Calculated properties

Mo3Si(111)/Bi2Se3(0001) junction
functional: r2SCAN+rVV10
remark: this method failed a lab check: work of separation
interface separation energy: 2.27 J m⁻²

VN(100)/YAlO3(100) junction
functional: r2SCAN+rVV10
remark: this method failed a lab check: work of separation
interface separation energy: 1.55 J m⁻²

Cu3NbS4(110)/cubic CdSe(110) junction
functional: r2SCAN+rVV10
interface separation energy: 0.615 J m⁻²
smallest cross-interface atomic separation: 2.30 Å
potential step due to the interface dipole: 0.153 eV

AlP(110)/Rb2S(110) junction, coincidence cell 2
functional: r2SCAN+rVV10
interface separation energy: 0.604 J m⁻²
smallest cross-interface atomic separation: 2.25 Å
potential step due to the interface dipole: 2.47 eV